Computed values

ZnInGaO4 [R3m], Nb on Ga's site
functional: HSE06 hybrid DFT
distance from the Nb atom to its nearest neighbour, O (charge +2): 1.88 Å
displacement of the Nb atom from the lattice site (charge +2): 0.01 Å

bixbyite In2O3 [Ia-3], Nb on In's site, on the 24d site with 6 O neighbours at a mean 2.19 Å
functional: r2SCAN meta-GGA
distance from the Nb atom to its nearest neighbour, O (charge +2): 1.96 Å
displacement of the Nb atom from the lattice site (charge +2): 0.02 Å